[MACE-MPA-0+D3(BJ) (machine-learned potential)] InGa5Sb6 (P3m1): lowest zone-center optical phonon frequency (negative if imaginary) = 25.46 cm⁻¹